Computed values

Formula  Space group  Case  Theory  Remark  Result
tetragonal MgGa2SiAs4  I-42m, No. 121  p-type carriers  HSE06 with spin–orbit coupling  -  highest power factor over relaxation time (with a coefficient of at least 100 microvolt per K, 300 K) 8.0 ×10¹⁰ W/(m K² s); highest power factor over relaxation time (with a coefficient of at least 100 microvolt per K, 600 K) 32 ×10¹⁰ W/(m K² s)
monoclinic ordered CuBSe0.5S1.5  C2, No. 5  conduction-band electrons  r2SCAN with spin–orbit coupling  -  highest power factor over relaxation time (300 K) 7.1 ×10¹⁰ W/(m K² s); highest power factor over relaxation time (600 K) 24 ×10¹⁰ W/(m K² s); highest power factor over relaxation time (900 K) 45 ×10¹⁰ W/(m K² s)
tetragonal ZnInGaTe4  I-4, No. 82  p-type carriers  HSE06 with spin–orbit coupling  -  Seebeck coefficient at 300 K (doping 1e+18 per cm³) 396 μV/K; Seebeck coefficient at 300 K (doping 1e+19 per cm³) 225 μV/K; Seebeck coefficient at 300 K (doping 1e+20 per cm³) 114 μV/K; Seebeck coefficient at 300 K (doping 1e+21 per cm³) 35 μV/K
triclinic Rb2UO2Cl4·2H2O  P-1, No. 2  p-type carriers  r2SCAN with spin–orbit coupling  The holes are so heavy that they may hop rather than move in bands, which the calculation assumes  highest power factor over relaxation time (300 K) 6.3 ×10¹⁰ W/(m K² s); highest power factor over relaxation time (600 K) 6.5 ×10¹⁰ W/(m K² s); highest power factor over relaxation time (900 K) 5.9 ×10¹⁰ W/(m K² s)
rhombohedral Na4Sn2Si3O12  R-3c, No. 167  -  r²SCAN  without LO-TO splitting  highest zone-center phonon 1081 cm⁻¹
monoclinic Zn2AlAsO6  C2/c, No. 15  at 600 K  r²SCAN  -  lattice thermal conductivity 5.3 W/(m K); isotopically pure lattice thermal conductivity 5.3 W/(m K); lattice thermal conductivity in 100 nm grains 3.7 W/(m K); lattice thermal diffusivity 1.4 mm²/s; isochoric heat capacity 3.71 MJ/(m³ K); heat capacity weighted anharmonic linewidth percent of frequency 3.4
orthorhombic CuSnSbS4  Imma, No. 74  at 300 K  r²SCAN  -  frequency below which heat is carried (50%) 32 cm-1; frequency below which heat is carried (90%) 106 cm-1
monoclinic Sb2S3  C2/m, No. 12  -  r2SCAN+rVV10  -  highest phonon frequency 352 cm-1; highest longitudinal phonon frequency at gamma 351 cm-1
tetragonal ordered LiGa0.5Al0.5Se2  I-4, No. 82  at 300 K  r²SCAN  -  lattice thermal conductivity within one 100 nm grain (a) 4.3 W/(m K); lattice thermal conductivity within one 100 nm grain (b) 4.3 W/(m K); lattice thermal conductivity within one 100 nm grain (c) 5.6 W/(m K)
LaIr4B4  P42/n  electrons  r2SCAN with spin–orbit coupling  The undoped crystal's own electrons and holes change the coefficient by 10 μV/K or more up to 10²¹ per cm³ at 300 K, up to 10²¹ at 600 K and up to 10²¹ at 900 K, and the second set's often at heavier doping and lower temperature too. Those values, of which some even have their sign reversed, hang on the overlap, and on giving electrons and holes the same relaxation time. r2SCAN can close a real gap. HSE06 gives these bands no gap  Seebeck coefficient at 600 K (doping 1e+18 per cm³) 8 μV/K; Seebeck coefficient at 600 K (doping 1e+19 per cm³) 8 μV/K; Seebeck coefficient at 600 K (doping 1e+20 per cm³) 8 μV/K; Seebeck coefficient at 600 K (doping 1e+21 per cm³) 8 μV/K
orthorhombic Sc3GaO6  Cmc2_1, No. 36  -  r²SCAN  -  rms displacement at 298 K (O, a) 0.078 Å; rms displacement at 298 K (O, b) 0.075 Å; rms displacement at 298 K (O, c) 0.070 Å
tetragonal MnCo4Ga5  P4/mmm, No. 123  -  r²SCAN  -  mean phonon frequency (Mn) 182 cm-1; mean phonon frequency (Co) 193 cm-1; mean phonon frequency (Ga) 185 cm-1
monoclinic Cu2SnF8  C2/m, No. 12  -  r²SCAN  -  isochoric specific heat at 298 K 0.579 J/(g K)
α-RbN3  -  conduction-band electrons  r2SCAN with spin–orbit coupling  -  Seebeck coefficient at 600 K (doping 1e+18 per cm³) -642 μV/K; Seebeck coefficient at 600 K (doping 1e+19 per cm³) -444 μV/K; Seebeck coefficient at 600 K (doping 1e+20 per cm³) -256 μV/K; Seebeck coefficient at 600 K (doping 1e+21 per cm³) -118 μV/K
monoclinic Na3DyCl6  P2_1/c, No. 14  -  r2SCAN+rVV10  without LO-TO splitting  highest zone-center phonon 278 cm⁻¹
rhombohedral KPrS2  R-3m, No. 166  at 300 K  r2SCAN+rVV10  -  cubic forces at classical thermal displacements percent of harmonic 21; four phonon percent of heat carrying phonons scattering 8; tunnelling percent of conductivity 2
TiF4  P-1  -  HSE06  -  electronic permittivity 2.32; refractive index 1.52; birefringence 0.104; reflectance below the gap 0.043; electronic polarisability 4.67 Å³ per formula unit
rhombohedral SiAsTe3  R-3, No. 148  -  r2SCAN+rVV10  -  percent change of axes for 1 percent of volume (a) 0.14; percent change of axes for 1 percent of volume (c) 0.72
monoclinic LuY15O24  C2, No. 5  at 300 K  r²SCAN  -  frequency below which heat is carried (50%) 59 cm-1; frequency below which heat is carried (90%) 123 cm-1
triclinic BaCrP2O7  P-1, No. 2  -  HSE06  -  electronic permittivity 2.83; refractive index 1.68; birefringence 0.045; reflectance below the gap 0.065; electronic polarisability 13.1 Å³ per formula unit
Pd4Se  P-421c  -  r²SCAN  -  vibrational free energy (50 K) 23 meV/atom; vibrational free energy (100 K) 18 meV/atom; vibrational free energy (200 K) -6 meV/atom; vibrational free energy (298 K) -42 meV/atom; vibrational free energy (600 K) -196 meV/atom; vibrational free energy (1000 K) -459 meV/atom
phenacite (Be2SiO4)  -  conduction-band electrons  r2SCAN with spin–orbit coupling  -  Seebeck coefficient at 600 K (doping 1e+18 per cm³) -497 μV/K; Seebeck coefficient at 600 K (doping 1e+19 per cm³) -302 μV/K; Seebeck coefficient at 600 K (doping 1e+20 per cm³) -127 μV/K
monoclinic ordered SrSe0.2S0.8  C2/m, No. 12  -  r2SCAN+rVV10  -  vibrational free energy (50 K) 28 meV/atom; vibrational free energy (100 K) 24 meV/atom; vibrational free energy (200 K) 4 meV/atom; vibrational free energy (298 K) -26 meV/atom; vibrational free energy (600 K) -165 meV/atom; vibrational free energy (1000 K) -408 meV/atom
Li4Be3(PO4)3Br  P-43n  -  r²SCAN  -  largest longitudinal e 0.13 C/m²; largest longitudinal d 1.2 pC/N; largest shear d 2.0 pC/N; size of hydrostatic d 0.0 pC/N; largest longitudinal g 25.6 mV m/N; largest thickness coupling k2 0.2 %